[DFT-PBE] PdI5Cl in Ima2: ρ_calc = 1.45 g/cm^3, crystal binding energy relative to isolated atoms = 1.82 eV/atom
[DFT-r2SCAN] ytterbium yttrium phosphide Yb2Y3P4 in R-3m: ρ_calc = 5.41 g/cm^3, E_hull (compound itself excluded from the hull) = 44 meV atom⁻¹, crystal binding energy relative to isolated atoms = 4.93 eV/atom, density of states at the Fermi energy = 0.86 per eV per atom
[DFT-r2SCAN] lithium nickel copper germanide Li2NiCu3Ge2 in P4/nmm: ρ_calc = 7.02 g/cm^3, E_hull (compound itself excluded from the hull) = 29 meV atom⁻¹, crystal binding energy relative to isolated atoms = 3.61 eV/atom, density of states at the Fermi energy = 0.28 per eV per atom
[r2SCAN+D4] SeICl3 in I-43m: ρ_calc = 3.03 g/cm^3, E_hull (compound itself excluded from the hull) = 53 meV atom⁻¹
[DFT-PBE] sodium tin telluride Na4SnTe4 in P-42_1c: ρ_calc = 3.83 g/cm^3, E_hull (compound itself excluded from the hull) = -16 meV atom⁻¹, crystal binding energy relative to isolated atoms = 2.62 eV/atom; vs expt.: Na4SnTe4 (orthorhombic, P212121): density 4.15 g/cm³ (direct density measurement)
[DFT-r2SCAN] CdMn4Fe3O12 in Im-3: ρ_calc = 5.90 g/cm^3, E_hull (compound itself excluded from the hull) = 122 meV atom⁻¹, crystal binding energy relative to isolated atoms = 4.84 eV/atom, density of states at the Fermi energy = 0.28 per eV per atom
[DFT-PBE] trirutile WCr2O6: ρ_calc = 6.73 g/cm^3, E_hull (compound itself excluded from the hull) = 12 meV atom⁻¹, crystal binding energy relative to isolated atoms = 5.98 eV/atom; vs expt.: density 6680 kg/m³
[DFT-r2SCAN] Pr2ZnO4 in Cmce: ρ_calc = 7.12 g/cm^3
[DFT-r2SCAN] Cu6NaAs2Se in Cm: ρ_calc = 6.09 g/cm^3, E_hull (compound itself excluded from the hull) = 79 meV atom⁻¹, crystal binding energy relative to isolated atoms = 3.42 eV/atom, density of states at the Fermi energy = 0.28 per eV per atom
[DFT-r2SCAN] potassium silver selenide KAg3Se2 in C2/m: ρ_calc = 5.96 g/cm^3, E_hull (compound itself excluded from the hull) = -8 meV atom⁻¹, crystal binding energy relative to isolated atoms = 2.93 eV/atom
[DFT-PBE] thorium gold silicide ThAu2Si2 in I4/mmm: ρ_calc = 11.68 g/cm^3, E_hull (compound itself excluded from the hull) = -23 meV atom⁻¹, crystal binding energy relative to isolated atoms = 4.86 eV/atom, density of states at the Fermi energy = 0.33 per eV per atom
[DFT-r2SCAN] strontium rhenium oxide SrReO3 in Imma: ρ_calc = 8.55 g/cm^3, crystal binding energy relative to isolated atoms = 5.88 eV/atom
[r2SCAN+U] Y3Mn2As2F7 in P4mm: ρ_calc = 4.21 g/cm^3, E_hull (compound itself excluded from the hull) = 123 meV atom⁻¹
[DFT-r2SCAN] sodium cobalt tin oxide NaCoSnO4 in P-6, spin-paired calculation: ρ_calc = 5.98 g/cm^3, crystal binding energy relative to isolated atoms = 4.55 eV/atom
[DFT-PBE] Ti4Fe5Sb4 in P-43m: ρ_calc = 7.57 g/cm^3, E_hull (compound itself excluded from the hull) = -11 meV atom⁻¹, crystal binding energy relative to isolated atoms = 4.69 eV/atom, density of states at the Fermi energy = 0.95 per eV per atom
[DFT-r2SCAN] tungsten osmium carbide W8Os2C7 in R-3m: ρ_calc = 16.90 g/cm^3, crystal binding energy relative to isolated atoms = 7.91 eV/atom, density of states at the Fermi energy = 0.298 per eV per atom
[r2SCAN+rVV10] strontium iodide (SrI2) in C2/m: ρ_calc = 3.39 g/cm^3, crystal binding energy relative to isolated atoms = 3.51 eV/atom; vs expt.: SrI2 (Pbca): density 4549 kg/m³ (298 K), cohesive energy 225.5 kcal/mol
[DFT-r2SCAN] barium cobalt niobium oxide Ba4CoNbO8 in Cmmm: ρ_calc = 6.21 g/cm^3, E_hull (compound itself excluded from the hull) = -18 meV atom⁻¹, crystal binding energy relative to isolated atoms = 5.78 eV/atom
[DFT-r2SCAN] NaGdTe2 in R-3m: ρ_calc = 5.60 g/cm^3, E_hull (compound itself excluded from the hull) = -102 meV atom⁻¹, crystal binding energy relative to isolated atoms = 3.97 eV/atom
[DFT-r2SCAN] neptunium cobalt boride NpCoB4 in Pbam, spin-paired calculation: ρ_calc = 10.29 g/cm^3, crystal binding energy relative to isolated atoms = 5.96 eV/atom, density of states at the Fermi energy = 1.695 per eV per atom
[r2SCAN+rVV10] Sn3Sc2I8Br4 in P2: ρ_calc = 4.51 g/cm^3, E_hull (compound itself excluded from the hull) = 50 meV atom⁻¹, crystal binding energy relative to isolated atoms = 3.20 eV/atom
[DFT-r2SCAN] MgCu4Sn-type Ni4MgLu: ρ_calc = 8.87 g/cm^3, E_hull (compound itself excluded from the hull) = -48 meV atom⁻¹, crystal binding energy relative to isolated atoms = 4.48 eV/atom, density of states at the Fermi energy = 0.69 per eV per atom
[DFT-r2SCAN] NaCu3S3 in P3m1, no spin: ρ_calc = 4.19 g/cm^3, crystal binding energy relative to isolated atoms = 3.55 eV/atom, density of states at the Fermi energy = 0.707 per eV per atom
[DFT-PBE] cesium praseodymium cadmium telluride CsPrCdTe3 in Cmcm: ρ_calc = 5.17 g/cm^3, E_hull (compound itself excluded from the hull) = -16 meV atom⁻¹; vs expt.: density 5.515 g/cm³ (orthorhombic, calculated from X-ray cell)